First-principles data

Task: estimate the DFT (r2SCAN) result for InMg2BiO6 in #146 (at T = 600 K).
Answer: phonon thermal conductivity (κ_ph) 4.8 W/mK, κ_L (isotopically pure) 4.8 W/mK, lattice thermal conductivity at a grain size of 100 nm 3.3 W/mK, thermal diffusivity α (lattice only) 1.5 mm²/s, C_V 3.28 MJ/(m³ K) and heat-capacity-weighted anharmonic phonon linewidth as a percentage of frequency 3.0

Q: What does DFT (r2SCAN) give for ScTeO3F in #52?
A: The maximum polar LO phonon wavenumber is 839 cm^-1.

Q: What does r2SCAN+rVV10 give for Sn3S in #25 (remark: has imaginary modes; without LO-TO splitting)?
A: The highest-frequency Γ mode without LO–TO splitting is 196 cm^-1.

Q: What does r2SCAN+rVV10 give for Ba2MnS3 in Pnma?
A: The one-dimensional rms displacement of Ba atoms at 298 K is 0.098 Å, the one-dimensional rms displacement of Mn atoms at 298 K is 0.098 Å and the one-dimensional rms displacement of S atoms at 298 K is 0.100 Å.

Q: What does r2SCAN+rVV10 give for HfP2Se6 in R3 (at 600 K)?
A: The frequency ω at which the normalized cumulative κ_L of 100 nm grains reaches 50% is 34 cm^-1 and the frequency ω at which the normalized cumulative κ_L of 100 nm grains reaches 90% is 73 cm^-1.

Q: What does HSE06+SOC give for n-type conduction in beta-dimagnesium silicide?
A: The (PF/τ)_max (300 K) is 14 ×10¹⁰ W/(m K² s), the (PF/τ)_max (600 K) is 51 ×10¹⁰ W/(m K² s) and the (PF/τ)_max (900 K) is 100 ×10¹⁰ W/(m K² s).

Task: estimate the DFT (r2SCAN) result for Y2CuB4O10 in P21/c.
Answer: formation energy -2.84 eV/atom

Task: estimate the r2SCAN+rVV10 result for CuC4N2H4Cl2 in #12.
Answer: vibrational free energy at 50 K 174 meV per atom, vibrational free energy at 100 K 172 meV per atom, vibrational free energy at 200 K 165 meV per atom, vibrational free energy at 298 K 152 meV per atom, vibrational free energy at 600 K 91 meV per atom and vibrational free energy at 1000 K -31 meV per atom

Task: estimate the DFT (r2SCAN) result for ZrPO4 in #8 (at T = 600 K).
Answer: lattice thermal conductivity along the a axis within a single 100 nm grain 2.4 W/mK, lattice contribution to the thermal conductivity along b within one grain of size 100 nm 3.1 W/mK and phonon thermal conductivity in the c direction inside one 100 nm grain 1.8 W/mK

Q: What does DFT (r2SCAN) give for TiCr2Na2S6 in #12?
A: The highest phonon frequency ω_max is 386 cm^-1, the highest LO phonon frequency at Γ is 384 cm^-1, the average phonon frequency is 223 cm^-1, the Debye temperature from the mean lattice vibrational frequency is 428 K, the largest phonon band gap is 0 cm^-1 and the ZPVE is 41.5 meV per atom.

Q: What does HSE06+SOC give for Ag8Te3Se in #1?
A: The undoped electrical conductivity normalised by relaxation time τ (third principal axis, 300 K) is 2.6e-05 ×10¹⁸ per Ω m s, the undoped electrical conductivity normalised by relaxation time τ (third principal axis, 600 K) is 0.016 ×10¹⁸ per Ω m s and the undoped electrical conductivity normalised by relaxation time τ (third principal axis, 900 K) is 0.17 ×10¹⁸ per Ω m s.

Task: estimate the r2SCAN+rVV10 result for Zn3TeSe2 in Cc.
Answer: highest phonon frequency ω_max 242 cm^-1, highest LO phonon frequency at Γ 242 cm^-1, average phonon frequency 146 cm^-1, Debye temperature from the mean lattice vibrational frequency 281 K, largest phonon band gap 0 cm^-1 and ZPVE 27.2 meV per atom